Calculated properties

Formula	Symmetry	Case	Method	Remark	Result
amorphous indium zinc oxide with an atomic In:Zn ratio of 1:1	-	O atom (bonded to 3 In and 1 Zn; 3.03 Å from the defect) at an O vacancy holding one H (charge -1; as H on metal; the missing O was bonded to 1 In and 2 Zn; nearest metals Zn at 1.7 Å, In at 1.9 Å, Zn at 2.0 Å, Zn at 3.1 Å and Zn at 3.4 Å)	r²SCAN	such values missed their lab check; a learned potential made the glass; it may ionize in a larger cell; metals trap two of the electrons, and in HSE06 such forms are almost never as stable as charge +1	nuclear quadrupole coupling constant C_Q of ¹⁷O -2.36 MHz; asymmetry ηQ of the quadrupole coupling tensor 0.38
reaction CH3CH(CH3)OH* → CH3CH(CH2)OH* + H* on Mo(110) with 1.1 toluene per nm² preadsorbed	-	slab area 1.75 × 10⁻¹⁴ cm² per cell	r²SCAN+rVV10//rev-vdW-DF2	the same calculation in rev-vdW-DF2 missed its lab check on clean surfaces' barriers; the clean surface's cell may differ in width	TS energy shift, covered minus clean surface, gas-referenced 0.26 eV
thermal ALD of ZrSi2 on Si-terminated ZrSi2(021) (axes c < a < b) from ZrCpCl3, then Si2H6	-	doses: 10 Pa for 2 s then 100 Pa for 10 s, with 5 s purges	a mean-field microkinetic model on optB88-vdW//rev-vdW-DF2 (worse than guessing on published processes)	this model missed its lab check; the model has no sink for the precursor's carbon, so any that stays limits growth; no growth of ZrSi2, with solid SiC favoured; that may be false, as this functional puts deposition too far uphill	net per-cycle Si growth at 400 °C 0.00 atoms/nm²; net per-cycle Zr growth at 400 °C 0.00 atoms/nm²
amorphous SiOₓ with x = 1.75 (modelled as Si40O70)	-	reaction Si-Si + HCl → Si-Cl + H-Si of one molecule with one Si-Si bond, at one 2.35 Å bond picked for a low transition state, with the attacked Si bonded to 3 O and 1 Si, and the leaving Si to 3 O and 1 Si at angles of 102°, 103° and 132° to the bond	transition-state theory on r²SCAN+rVV10	not checked against measurements; the glass is a bond-switching model; the highest of 2 saddles; no tunnelling or back reaction	decadic logarithm of the kinetic prefactor in s⁻¹ with the zero-point vibrational term at 900 °C 12.6
*AlCl2 → *AlCl + *Cl over Rh(100)	-	-	RPBE//rev-vdW-DF2	-	activation energy (Ea) relative to the adsorbed reactant state 0.11 eV
V_O in a-Sn-Zn-O (Sn:Zn = 1:1)	-	-	HISS	a learned potential made the glass; not checked against measurements	inter-site standard deviation of the lowest single-step vacancy migration energy, charge +2 0.31 eV
OH-terminated α-cristobalite SiO2(101), 4.9 single SiOH/nm²	-	reaction O-SbCl2* + H2S → O-SbCl(SH)* + HCl (co-reactant's ligand exchange; following O-H* + SbCl3 → O-SbCl2* + HCl; the grafted Sb is bonded to one O of the surface), slab model with a 1.63 nm² lateral cell	ωB97M-V//r²SCAN+rVV10 with a CCSD(T) cluster correction	r2SCAN+rVV10 missed its lab check on barriers; a higher saddle may lie on the way	activation barrier from the adsorbed state 0.94 eV; apparent activation energy (TS relative to the separated reactants) 0.50 eV; Ea,rev (from adsorbed products) 0.29 eV; max(Ej − Ei) over all states i and later states j of the reaction path, including the desorbed state 0.94 eV
magnesium monoxide (MgO)	Fm-3m	interstitial H, spin state with total moment 1 μB for defect charge 0 and 0 μB for defect charge -1	r²SCAN	one charge is never the lowest (negative U); this method missed its lab check	acceptor level (0/−) above Ev 3.51 eV; acceptor level (0/−) below Ec 2.18 eV
single Re atom on freestanding 1T-PtS2 monolayer with two S vacancies at nearest sites on opposite faces	-	TS for passing through the sheet	r²SCAN+rVV10	-	distance from the sheet's mid-plane 1.20 Å; Bader charge on the Re atom 0.96 e; μ_Re (Hirshfeld) 2.51 Bohr magnetons; total spin moment of the cell 3 Bohr magnetons; minimum Re–S distance 2.40 Å; minimum Re–Pt distance 2.44 Å
bilayer of BiTeBr (Te-Bi-Br from the bottom) on BiTeBr (Br-Bi-Te from the bottom) in AcB CbA stacking	-	stacking order: bottom → top, anions: uppercase	optB86b-vdW	not checked against measurements	Ev vs. top-surface vacuum level -6.270 eV; EC − E_vac,top -4.973 eV
addition MoO2Br2(g) + HBr(g) → MoO(OH)Br3(g)	-	-	ωB97X-D3(BJ)	-	net atomic charge of Mo in the product from Hirshfeld population analysis 0.80 e
Si(100)-(2×1):H with H–Si–Si–H dimers	-	surface Si atom (bonded to 3 Si, and to V of the adsorbate; level with the adsorbate-free surface's top heavy atom) beside the adsorbed product of the step Si-H* + VO(OiPr)3 → Si-VO(OiPr)2* + iPrOH, adsorption density 0.85 nm⁻²	r²SCAN+rVV10	the product may have lower forms	minimum bond distance r_min(Si–Si) 2.36 Å; longest Si-Si bond distance 2.41 Å; silicon–vanadium bond distance to the adsorbate 2.49 Å
lithium interstitial in amorphous Ru37Ta37N26	-	inserted into the largest voids, then relaxed, average over sites	r²SCAN	a learned potential made the glass	QB(Li) at the TS of the lowest-Ea hop 0.83 e; Bader atomic volume of Li at the saddle point of the lowest-barrier jump 2.6 Å3; m_Li at the transition state (TS) of the lowest-barrier hop 0 Bohr magnetons; nearest-neighbour distance of Li at the saddle point of the lowest-barrier hop 1.83 Å
P42/nmc tetragonal Hf0.5Zr0.5O2 containing 6.25% tin on the metal sites	-	epitaxially strained to the (111) plane of the polar phase at +2% biaxial strain, in its own lowest-energy orientation, single Hf15Zr15Sn2O64 SQS	HSE06 on r²SCAN+rVV10 geometries	the same calculation in r2SCAN+rVV10 missed its lab check; the tetragonal cell is distorted, and is tetragonal only on average	relative energy with respect to the ferroelectric Pca2_1 film 25.1 meV per formula unit
cobalt interstitial in amorphous TiSi2O6	-	in the 0 charge state, mean over the most stable site of each cell	r²SCAN	a learned potential made the glass; charge or spin leaves the guest in some cells	Bader charge on the Co atom 0.72 e; total spin moment of the cell 1 Bohr magnetons
(benzene)(1,3-cyclohexadiene)ruthenium adsorbed on W(110), with half a layer of O in threefold hollows (2×1)	-	molecular adsorbate, areal density 0.88 nm⁻²	rev-vdW-DF2	not checked against measurements; partly dissociated, with a bond stretched by over 18%; at best metastable, as a reacted form is lower in r2SCAN+rVV10	energy of adsorption, negative when adsorption is favorable -0.61 eV
tantalum disilicide (TaSi2)	P6222	H diffusing interstitially	r²SCAN+rVV10 on rescaled r²SCAN geometries	not checked against measurements	Em along [001] (no ZPE) 0.43 eV; diffusion barrier along [001] with r2SCAN zero-point correction 0.42 eV
Ni-for-Ru substitution at the Σ7 [-111] (321) symmetrical tilt GB of RuAl (CsCl prototype)	-	areal solute density 3.0 atoms/nm²	PBEsol + Landauer transport	the same calculation in r2SCAN missed its lab check on pure metals' clean boundaries; may not be converged	additional specific resistance due to the solute -0.2 fΩ m²; RA product 0.871 fΩ m²; mean reflection coefficient for electrons 54.4 %; area-normalised Landauer conductance, G/A 0.6245 ×10¹⁵ S/m²
wurtzite AlN(0001) capacitor with short-circuited Pt(111) electrodes	-	8 cation planes thick, fcc Pt strained to fit the film, single domain, with 1/3 O added for each outermost cation at its top interface, polarized toward the top interface	RPBE on r²SCAN+rVV10 geometries	the same calculation in HSE06 missed its lab check; an electrode reconstructed; an interface reacted	EC − EF at the interface that the polarisation points away from 3.01 eV; electron barrier Φe at the interface with positive bound polarization charge 1.81 eV; p-type Schottky barrier with polarisation pointing away from the interface 1.29 eV; p-type SBH (polarization into the interface) 2.49 eV
hcp Ru (10-13)[1-210] symmetric tilt grain boundary containing Zr	-	replacing Ru at the most compressed boundary site, coverage of one solute atom per 0.67 nm²	r²SCAN	this method missed its lab check	segregation energy relative to a substitutional site in bulk Ru (negative = favorable segregation) 0.11 eV
zinc-blende GaSb	F-43m	Ga on Sb's site next to Te on Sb's site, in its lowest form at each charge	DD-r²SCAN	not checked against measurements	lowest principal elastic dipole moment at charge -1 and EF = Ev (positive sign: defect expands the lattice) -2.1 eV; elastic dipole P_mid (intermediate eigenvalue, positive for outward expansion of the crystal), charge -1, EF = VBM -1.9 eV; P_max(q = -1, EF = E_VBM), largest eigenvalue of the elastic dipole tensor (positive = expansion) -1.4 eV
a-InGaZnO4 (6.9 OH/nm²)	-	band of the O-H stretch of weakly hydrogen-bonded OH bonded to Ga (one mode per cell) at the reacting site before the step O-H* + AlMe3 → O-AlMe2* + CH4, computational cell 1.2 nm² in area	r²SCAN+rVV10	such values missed their lab check in r2SCAN+rVV10; one small patch, and a learned potential made the glass; rough for a hydrogen-bonded group	Morse-corrected vibrational frequency 3491 cm-1
initially bare rutile TiO2(110), after replacing 5.2 O per nm² by S	-	reaction O(surface) + H2S(g) → S(surface) + H2O(g), periodic surface cell, 1.15 nm² in area	HSE06//r²SCAN+rVV10	not checked against measurements; sensitive to the slab's thickness	mean differential reaction energy over the range from zero to this coverage 0.68 eV; average ΔE of reaction over the coverage range from 3.5 per nm² to the present coverage 0.79 eV
reaction of WH2F4 with H2 to form WH3F3 and HF in the gas phase	-	-	ωB97X-D3(BJ)	-	entropy of reaction at 298 K and 1 bar 37.1 J/(mol K); ΔZPVE from reactants to products 8.7 kJ/mol
amorphous indium gallium zinc oxide with an atomic ratio of In:Ga:Zn = 5:1:3	-	Ga atom (bonded to 4 O at 1.81 to 1.89 Å) (the lower in coupling of 2 such), quenched, defect-free, sample ID 5	LAK on r²SCAN geometries	such values missed their lab check; a learned potential made the glass	C_Q(⁷¹Ga) -13.2 MHz
amorphous indium gallium zinc oxide with an atomic ratio of In:Ga:Zn = 5:1:6	-	O atom (bonded to 1 In, 1 Ga and 2 Zn at 1.88 to 2.17 Å), quenched, defect-free, sample ID 5	r²SCAN with semicore states	such values missed their lab check; a learned potential made the glass	nuclear quadrupole coupling constant C_Q of ¹⁷O -1.74 MHz
the reaction HI* → H* + I* on Ru/Si-terminated CsCl-type RuSi(110) precovered with 5.1 I per nm²	-	0.97 nm² cell	rev-vdW-DF2	this method missed its lab check on clean surfaces' barriers; the clean surface's value is doubtful	TS energy shift, covered minus clean surface, gas-referenced 0.27 eV
reaction Cu(hfac)(vtms)(g) + 2 Al(CH3)3(g) → CuAl(s) + Al(hfac)(CH3)2(g) + vtms(g) + 1/2 CH3CCH(g) + 5/2 CH4(g)	-	hfac: hexafluoroacetylacetonate, vtms: vinyltrimethylsilane, SiC5H12	rev-vdW-DF2	this method missed its lab check, putting depositions too far uphill	ΔEel for the reaction -2.66 eV; reaction free energy ΔG(T = 200 °C, pi = 1 bar for each gas) -3.57 eV; reaction free energy ΔG(T = 300 °C, pi = 1 bar for each gas) -3.75 eV; reaction free energy ΔG(T = 400 °C, pi = 1 bar for each gas) -3.93 eV
the 180° domain wall on (10-10) in wurtzite Ga0.833La0.167N	-	the zigzag inversion boundary IDB*, one random arrangement of 216 sites	HSE06 on r²SCAN+rVV10 geometries	not checked against measurements	domain wall energy 197 mJ/m²; average domain wall migration barrier per unit area for a one-step advance of a flat wall 483 mJ/m²
the reaction Ir(cod)(Cp)* + O* → Ir(Cp)* + cyclo[CH(O)CH2CH2CHCHCH2CH2CH]* on Ir(211)	-	cod: 1,5-cyclooctadiene	harmonic transition-state theory on optB88-vdW//rev-vdW-DF2	the same calculation in rev-vdW-DF2 missed its lab check on barriers; an adsorbate's ring lies on the surface, and has nearly left its metal; the saddle is only one stage's, and another may be higher; the barrier may be far too high, as the path may not begin at the reactant's lowest pose; DFT didn't follow the whole path	base-10 logarithm of the per-site forward rate constant in s⁻¹ at 200 °C and unit coverages -23.0; base-10 logarithm of the per-site forward rate constant in s⁻¹ at 300 °C and unit coverages -16.8; base-10 logarithm of the per-site forward rate constant in s⁻¹ at 400 °C and unit coverages -12.5
sapphire (aluminum(III) oxide)	-	Zn replacing Al next to Si replacing Al, charge -1, spin 1/2, about C1 symmetry, nucleus: Al with 6 O at 1.84 to 1.97 Å, 3.37 Å from the atom with the most spin	PBEsol on HSE06 geometries	this charge is never the stable one; the isotropic part lacks core polarization	²⁷Al Fermi contact coupling A_iso 28.3 MHz; b(²⁷Al) = (A∥ − A_iso)/2 1.07 MHz
SnF4 (001) surface	-	reaction Sn* + 4 F* + THF(g) → Sn vacancy + SnF4(THF)(g) at a top Sn atom (originally bonded to 6 F), periodic surface cell, 1.65 nm² in area	rev-vdW-DF2//r²SCAN+rVV10	not checked against measurements	ΔE_overall per atom removed 2.30 eV